## SrY2Sn9 (#123), In_Sn defect (site 1 of 4), 1 out of 18
hybrid DFT (HSE06) results
N(E) within ~0.4 eV of EF: 0.395 states/eV per atom